Simulation summary

- partially Br-exchanged AlN(10-10) (1.1 NH2 per nm² replaced by Br), originally with one NH2 on each top Al and one H on each top N, 0.93 nm² slab cell: r2SCAN+rVV10 (remark: from a provisional projection) ICOHP_avg,before of retained Al–N back bonds for surface Al that ends up bonded to 1 added Br -5.41 eV, final-state average ICOHP of the unbroken back bonds to N of surface Al atoms having 1 added Br neighbours -5.56 eV
- initially bare c-TaN(100), with 7.8 N per nm² each exchanged for 2 O, 0.77 nm² slab cell: r2SCAN+rVV10 (remark: a rebuilt layer, which a real surface needn't reach; from a provisional projection; r2SCAN+rVV10's magnetism here may be an artefact; the slab may be too thin; the starting surface has a lower form) average ICOHP of the intact Ta–N back bonds before surface modification (lifted surface Ta bonded to 3 added O) -3.95 eV, mean ICOHP per surviving Ta–N back bond on the modified surface (lifted surface Ta bonded to 3 of the added O atoms) -7.70 eV